First-principles data

At the r2SCAN meta-GGA level, Pd$_{3}$RhO$_{6}$ in Cmmm shows an E$_{f}$ of -0.56 eV per atom.
According to r2SCAN+U, MnTaWO$_{6}$ in P4$_{2}$nm has an E$_{f}$ of -2.56 eV per atom.
According to r2SCAN meta-GGA, Sc2SnO in Pnma has an E$_{f}$ of -1.94 eV per atom.
At the r2SCAN meta-GGA level, Ir$_{2}$HfGa in I4/mmm shows an E$_{f}$ of -0.88 eV per atom.